Computed values

- Mg2Rh5CoB2 (space group P4/mbm), neutral Co vacancy, 40-atom cell: optPBE-vdW average DOS within approximately ±0.4 eV of the Fermi level 0.574 states/eV per atom, spin polarization near the Fermi level -27.94 %, total magnetic moment per cell 8.284 Bohr magnetons, largest single-site spin moment (m$_{max}$) 2.042 Bohr magnetons
- intermetallic MgRh$_4$Zn$_2$In (space group P4/mmm, #123): rMS-RPBEl average DOS within approximately ±0.4 eV of the Fermi level 0.498 states/eV per atom